Computed values

When rhombohedral CuZrNS (space group R-3m) is calculated with HSEsol, the calculated minimum direct band gap is 1.65 eV, the volumetric mass density is 5.99 g/cm^3 and the energy relative to competing phases is 39 meV per atom.
When hexagonal Ca2CuGa2As3 (space group P-6m2) is calculated with HSE, the calculated minimum direct band gap is 0.64 eV.
When rhombohedral AuSn2Se4 (space group R-3m) is calculated with r2SCAN+rVV10, the enthalpy of formation is -0.27 eV atom⁻¹.
We ran r²SCAN on Na2Mg4TiF14 (space group C2/m) and found that its cell volume per atom is 11.9 Å³ per atom.
We ran r²SCAN on an isolated Cu impurity in cubic Hf2Ti6C3N4 (space group P4332) and found that its dissolution energy of copper is 2.89 eV, its Cu solution enthalpy at saturation is 2.99 eV, its V(cell with one Cu solute) − V(pristine cell) is 9.5 Å^3 and its ΔH_sol(saturation) − ΔH_sol(elemental reference) is 0.11 eV.
When the tetragonal Ni13Pd4Zn2In5N4(100) surface (space group P4/mmm) (spin polarization neglected) is calculated with r²SCAN, the surface energy γ is 1.32 J m⁻².
We ran r2SCAN+rVV10 on Mg6AsPN2 (space group Pmn21) and found that its volumetric mass density is 3.19 g/cm^3, its energy relative to competing phases is 2 meV per atom and its cohesive energy E_c is 3.63 eV atom⁻¹.
When interstitial H in Ca2Y4O4TeF6 (space group I4/mmm) is calculated with the study of a defect (r2SCAN, against HSE06's band edges), the defect formation energy for a midgap Fermi level, minimized over the allowed atomic chemical potentials is 1.53 eV.